## the reaction RhF6(g) + 3 [AlH(CH3)2]2(g) → Rh(s) + 1/2 Al(CH3)3(g) + 5 Al(CH3)2F(g) + 1/2 Al(CH3)F2(g) + 3 H2(g)
r2SCAN+rVV10//rev-vdW-DF2 results
remark: this method missed its lab check, putting depositions too far uphill
electronic reaction energy ΔE$_{r}$: -13.70 eV
Gibbs free energy change at 200 °C for gaseous reactants and products each at 1 bar: -17.69 eV
Gibbs free energy change at 300 °C for gaseous reactants and products each at 1 bar: -18.47 eV
Gibbs free energy change at 400 °C for gaseous reactants and products each at 1 bar: -19.25 eV